formula; space group; method; volume [Å³/atom]
BC2N; No. 25; DFT-PBEsol; 5.8
SnGeO4; No. 88; DFT-r2SCAN; 10.4
ZnBiHf; No. 123; DFT-PBEsol; 21.9
SnMn6YSi3Ge2; No. 187; DFT-PBE; 14.5